DFT results

## HfWO5 (space group Pm)
MACE-MPA-0 (machine-learned potential) results
volume: 15 Å³/atom